Simulation summary

At the r2SCAN meta-GGA level, Ca$_{4}$Pd$_{3}$Si (Pmm2) shows a mean Bader basin volume (Ca) of 15.3 Å³, a mean Bader basin volume (Pd) of 33.8 Å³ and a mean Bader basin volume (Si) of 30.8 Å³.
At the r2SCAN+rVV10 level, Rb$_{2}$S$_{3}$ (Cmc2$_{1}$) shows a mean Bader basin volume (Rb) of 27.8 Å³ and a mean Bader basin volume (S) of 30.6 Å³.
According to r2SCAN meta-GGA, La$_{4}$Pt$_{3}$Te (P6$_{3}$/mmc) has a mean Bader basin volume (La) of 22.6 Å³, a mean Bader basin volume (Pt) of 33.6 Å³ and a mean Bader basin volume (Te) of 43.0 Å³.
According to r2SCAN meta-GGA, Hf$_{2}$Ni$_{2}$Bi (P4/mbm) has a mean Bader basin volume (Hf) of 14.6 Å³, a mean Bader basin volume (Ni) of 16.4 Å³ and a mean Bader basin volume (Bi) of 25.5 Å³.
According to r2SCAN+rVV10, LiMn$_{3}$Se$_{2}$S$_{4}$ (P$\bar{3}$m1) has a mean Bader basin volume (Li) of 3.4 Å³, a mean Bader basin volume (Mn) of 9.7 Å³, a mean Bader basin volume (Se) of 25.5 Å³ and a mean Bader basin volume (S) of 24.1 Å³.
According to r2SCAN meta-GGA, Hf$_{2}$ZnGe$_{2}$ (C2/m) has a mean Bader basin volume (Hf) of 15.4 Å³, a mean Bader basin volume (Zn) of 14.7 Å³ and a mean Bader basin volume (Ge) of 20.4 Å³.
At the r2SCAN meta-GGA level, Ba$_{2}$PaO$_{3}$N (Immm) shows a mean Bader basin volume (Ba) of 25.9 Å³, a mean Bader basin volume (Pa) of 15.5 Å³, a mean Bader basin volume (O) of 16.8 Å³ and a mean Bader basin volume (N) of 15.4 Å³.
At the r2SCAN meta-GGA level, Mg$_{3}$Ir$_{2}$H$_{12}$ (Cm) shows a mean Bader basin volume (Mg) of 5.7 Å³, a mean Bader basin volume (Ir) of 21.1 Å³ and a mean Bader basin volume (H) of 7.2 Å³.
At the r2SCAN meta-GGA level, ordered MgHf$_{0.5}$Zr$_{0.5}$ (P4mm) shows a mean Bader basin volume (Mg) of 17.2 Å³, a mean Bader basin volume (Hf) of 31.6 Å³ and a mean Bader basin volume (Zr) of 25.0 Å³.
At the r2SCAN meta-GGA level, Laves phase U2Fe3Ge (P63/mmc) shows a mean Bader basin volume (U) of 19.5 Å³, a mean Bader basin volume (Fe) of 12.8 Å³ and a mean Bader basin volume (Ge) of 16.5 Å³.
According to r2SCAN meta-GGA, Mn$_{2}$RhS$_{4}$ (C2/m) has a mean Bader basin volume (Mn) of 10.2 Å³, a mean Bader basin volume (Rh) of 14.1 Å³ and a mean Bader basin volume (S) of 20.7 Å³.
At the r2SCAN meta-GGA level, Ba$_{8}$RhPd$_{5}$ (I$\bar{4}$) shows a mean Bader basin volume (Ba) of 29.5 Å³, a mean Bader basin volume (Rh) of 37.8 Å³ and a mean Bader basin volume (Pd) of 37.9 Å³.
According to r2SCAN meta-GGA, RbSrRu$_{2}$O$_{8}$ (C2/m) has a mean Bader basin volume (Rb) of 26.6 Å³, a mean Bader basin volume (Sr) of 17.8 Å³, a mean Bader basin volume (Ru) of 12.5 Å³ and a mean Bader basin volume (O) of 18.4 Å³.
According to r2SCAN meta-GGA, Mo6Fe3PtN2 (P21) has a mean Bader basin volume (Mo) of 13.6 Å³, a mean Bader basin volume (Fe) of 11.9 Å³, a mean Bader basin volume (Pt) of 18.9 Å³ and a mean Bader basin volume (N) of 8.6 Å³.
At the r2SCAN+rVV10 level, C$_{20}$H$_{14}$CuO$_{10}$ (P$\bar{1}$) shows a mean Bader basin volume (Cu) of 9.2 Å³, a mean Bader basin volume (H) of 4.7 Å³, a mean Bader basin volume (C) of 9.0 Å³ and a mean Bader basin volume (O) of 15.5 Å³.
At the r2SCAN meta-GGA level, Cs3RbAg2F9 (P-3m1) shows a mean Bader basin volume (Cs) of 34.4 Å³, a mean Bader basin volume (Rb) of 22.5 Å³, a mean Bader basin volume (Ag) of 13.5 Å³ and a mean Bader basin volume (F) of 15.3 Å³.
According to r2SCAN meta-GGA, CaTh(PO$_{4}$)$_{2}$ (P$\bar{1}$) has a mean Bader basin volume (Ca) of 11.7 Å³, a mean Bader basin volume (Th) of 16.6 Å³, a mean Bader basin volume (P) of 2.7 Å³ and a mean Bader basin volume (O) of 13.8 Å³.
According to r2SCAN+rVV10, C$_{14}$H$_{13}$NOS (P2$_{1}$) has a mean Bader basin volume (C) of 9.9 Å³, a mean Bader basin volume (H) of 6.2 Å³, a mean Bader basin volume (O) of 14.8 Å³, a mean Bader basin volume (N) of 10.8 Å³ and a mean Bader basin volume (S) of 25.1 Å³.
According to r2SCAN meta-GGA, Sc6Fe5Al7 (P63/mcm) has a mean Bader basin volume (Sc) of 12.0 Å³, a mean Bader basin volume (Fe) of 22.1 Å³ and a mean Bader basin volume (Al) of 16.4 Å³.
According to r2SCAN meta-GGA, La$_{3}$Ru$_{3}$Al (Cmcm) has a mean Bader basin volume (La) of 22.6 Å³, a mean Bader basin volume (Ru) of 25.9 Å³ and a mean Bader basin volume (Al) of 11.8 Å³.
According to r2SCAN+rVV10, NaPb2InI6 (R3) has a mean Bader basin volume (Na) of 10.3 Å³, a mean Bader basin volume (Pb) of 27.0 Å³, a mean Bader basin volume (In) of 32.0 Å³ and a mean Bader basin volume (I) of 53.3 Å³.
According to r2SCAN meta-GGA, BaSr12 (I4/m) has a mean Bader basin volume (Ba) of 52.4 Å³ and a mean Bader basin volume (Sr) of 58.6 Å³.
According to r2SCAN meta-GGA, LaCuZn (P$\bar{6}$m2) has a mean Bader basin volume (La) of 23.3 Å³, a mean Bader basin volume (Cu) of 20.7 Å³ and a mean Bader basin volume (Zn) of 20.9 Å³.
At the r2SCAN meta-GGA level, Y$_{3}$Cu$_{2}$Zn (P$\bar{3}$m1) shows a mean Bader basin volume (Y) of 17.0 Å³, a mean Bader basin volume (Cu) of 25.5 Å³ and a mean Bader basin volume (Zn) of 26.1 Å³.